Crystal & Case & Method & Remark & Reaction energy (from the separated reactants to the adsorbed products) [eV] \\
\hline
bare Ru(0001) & reaction Ru(C6H6)(chd) → C12H13Ru* + H* (by C-H scission; Ru(C6H6)(chd) = (benzene)(1,3-cyclohexadiene)ruthenium) at a full inhibitor layer of aniline (bound by aniline → C6H6N* + ½ H2; 1.9 per nm²), 1.57 nm² cell & r2SCAN+rVV10 & not checked against measurements; a spectator ligand has slipped on or left its metal & -0.23 \\